DFT results

Formula	Space group	System	Theory	Remark	Result
Si	-	interstitial chromium neighboring a substitutional germanium dopant, charge +1, spin 5/2, about C2v symmetry, nucleus: Si with 4 Si at 2.35 to 2.36 Å, 4.53 Å from the atom with the most spin, mean of 4 alike	HSE06	-	local spin population from Voronoi analysis 0.008 electrons; s contribution to the site's PAW-sphere spin magnetisation 0.001 electrons; p-orbital spin population in the atom's PAW sphere 0.001 electrons; integrated d spin density inside the atomic PAW sphere 0.001 electrons
anatase (TiO₂)	-	iron atom occupying a titanium lattice site, charge +2, spin 2, about Cs symmetry, nucleus: Ti with 6 O at 1.89 to 2.03 Å, 3.02 Å from the atom with the most spin	r²SCAN on HSE06 geometries	a lower, rearranged state exists	local spin population from Voronoi analysis 0.005 electrons
quartz (SiO₂)	P3₂21, No. 154	vacancy on the silicon sublattice neighboring a phosphorus atom occupying a silicon lattice site, charge 0, spin 1/2, about C1 symmetry, nucleus: Si with 4 O at 1.60 to 1.69 Å, 2.44 Å from the atom with the most spin	PBEsol on HSE06 geometries	-	local spin population from Voronoi analysis 0.008 electrons
sinoite (Si₂N₂O)	-	iron atom occupying a silicon lattice site, charge 0, spin 2, about C1 symmetry, nucleus: Fe with 1 O at 1.77 Å and 3 N at 1.81 to 1.88 Å, part of the defect and with the most spin	HSE06	-	local spin population from Voronoi analysis 3.564 electrons; s contribution to the site's PAW-sphere spin magnetisation 0.016 electrons; p-orbital spin population in the atom's PAW sphere 0.078 electrons; integrated d spin density inside the atomic PAW sphere 3.410 electrons
monoclinic ZrO₂	P2₁/c, No. 14	interstitial hydrogen neighboring interstitial hydrogen, charge -1, spin 1/2, about C1 symmetry, nucleus: Zr with 7 O at 2.04 to 2.31 Å, 4.01 Å from the atom with the most spin	PBEsol on HSE06 geometries	this charge is never the stable one	local spin population from Voronoi analysis 0.032 electrons
monoclinic HfO₂	-	vacancy on the oxygen sublattice neighboring an indium atom occupying a hafnium lattice site, charge -2, spin 1/2, on the O site with 3 Hf at a mean 2.08 Å, about C1 symmetry, nucleus: In with 3 O at 2.17 to 2.36 Å, part of the defect, 3.06 Å from the atom with the most spin	HSE06	-	local spin population from Voronoi analysis 0.048 electrons; s contribution to the site's PAW-sphere spin magnetisation -0.011 electrons; p-orbital spin population in the atom's PAW sphere 0.015 electrons; integrated d spin density inside the atomic PAW sphere 0.004 electrons
4H-SiC	-	interstitial fluorine neighboring a vacancy on the silicon sublattice, 4H polytype, charge -1, spin 1, on the hexagonal site of Si, about Cs symmetry, nucleus: Si with 4 C at 1.82 to 1.90 Å, 1.82 Å from the atom with the most spin	r²SCAN on HSE06 geometries	-	local spin population from Voronoi analysis 0.006 electrons
monoclinic InGaZnO₄	P2/m, No. 10	vacancy on the gallium sublattice neighboring a hafnium atom occupying an indium lattice site, Ga and Zn ordered in rows, charge -1, spin 1/2, on the In site with 6 O at a mean 2.19 Å, about C1 symmetry, nucleus: Zn with 4 O at 1.95 to 2.00 Å, 1.96 Å from the atom with the most spin, the higher in isotropic coupling's size of 2 such	HSE06	-	local spin population from Voronoi analysis 0.008 electrons; s contribution to the site's PAW-sphere spin magnetisation -0.004 electrons; p-orbital spin population in the atom's PAW sphere -0.005 electrons; integrated d spin density inside the atomic PAW sphere 0.016 electrons
monoclinic ordered Hf₀.₅Zr₀.₅O₂	Pc, No. 7	vacancy on the oxygen sublattice, polar orthorhombic phase, Hf and Zr in alternate (001) planes, charge -1, spin 1/2, on the O site with 2 Hf and 2 Zr at a mean 2.19 Å, about C1 symmetry, nucleus: Hf with 6 O at 2.05 to 2.21 Å, 3.26 Å from the atom with the most spin	DD-PBE0 on HSE06 geometries	-	local spin population from Voronoi analysis 0.069 electrons
alpha-Al₂O₃	-	nitrogen atom occupying an oxygen lattice site neighboring a carbon atom occupying an oxygen lattice site, charge +1, spin 1, about C1 symmetry, nucleus: Al with 5 O at 1.84 to 2.00 Å and 1 C at 2.14 Å, 2.14 Å from the atom with the most spin	DD-PBE0 on HSE06 geometries	the ground state is unsure	local spin population from Voronoi analysis 0.078 electrons
β-Si3N4	P63/m	B on Si's site next to P on Si's site, charge -1, spin 1/2, about C1 symmetry, nucleus: Si with 4 N at 1.73 to 1.74 Å, 4.89 Å from the atom with the most spin	r²SCAN on HSE06 geometries	this charge is never the stable one	local spin population from Voronoi analysis 0.010 electrons
GaAs	-	vacancy on the arsenic sublattice, charge +2, spin 1/2, about C3v symmetry, nucleus: As with 4 Ga at 2.45 to 2.46 Å, 6.03 Å from the atom with the most spin, mean of 6 alike	HSE06	this charge is never the stable one	local spin population from Voronoi analysis 0.004 electrons; s contribution to the site's PAW-sphere spin magnetisation 0.001 electrons; p-orbital spin population in the atom's PAW sphere 0.001 electrons
ZnO	-	vacancy on the oxygen sublattice neighboring a copper atom occupying a zinc lattice site, charge +2, spin 1/2, about Cs symmetry, nucleus: Cu with 3 O at 1.85 to 1.89 Å, part of the defect and with the most spin	r²SCAN on HSE06 geometries	-	local spin population from Voronoi analysis 0.618 electrons
beta-Ga₂O₃	C2/m, No. 12	vacancy on the gallium sublattice neighboring a silicon atom occupying a gallium lattice site, charge -1, spin 1/2, on the Ga site with 4 O at a mean 1.84 Å and the Ga site with 4 O at a mean 1.84 Å, about Cs symmetry, nucleus: Si with 6 O at 1.74 to 1.86 Å, part of the defect, 3.82 Å from the atom with the most spin	DD-PBE0 on HSE06 geometries	this charge is never the stable one	local spin population from Voronoi analysis 0.000 electrons
zinc-blende SiGe	F-43m	vacancy of Si next to interstitial H, an ordered alloy, charge 0, spin 1/2, about Cs symmetry, nucleus: Si with 4 Ge at 2.40 to 2.41 Å, 6.08 Å from the atom with the most spin, mean of 2 alike	DD-PBE0 on HSE06 geometries	-	local spin population from Voronoi analysis 0.019 electrons
GaP	-	phosphorus–gallium divacancy, charge -3, spin 1/2, about Cs symmetry, nucleus: Ga with 4 P at 2.35 to 2.37 Å, 3.98 Å from the atom with the most spin	PBEsol on HSE06 geometries	-	local spin population from Voronoi analysis 0.025 electrons